monoclinic Pt5Rh2Mo2 (#12) by HSE12s -> calculated E_gap 0.00 eV
tetragonal AgCaF4(001) slab (#88), 10.1 Å thick by HSE06 -> calculated E_gap 0.00 eV
Y2SSe2 (C2/m) by PBEsol0 -> calculated E_gap 2.85 eV
Ti8Co7Ir (I4/mmm) by HSE12 -> calculated E_gap 0.00 eV